Calculated properties

interstitial H near the interface of Al2O3 on cation-terminated In0.5Ga0.5As(001), 7.3 Å into the In0.5Ga0.5As from interface 1, the upper cation-terminated (001) face of In0.5Ga0.5As against Al2O3, bonded to 1 As at charge +1, bonded to 1 Ga at charge -1
functional: HISS
remark: one site in one model; a metastable level in HSE06; the same calculation in HSE06 missed its lab check
transition level above valence band of In0.5Ga0.5As (0/-1): 0.67 eV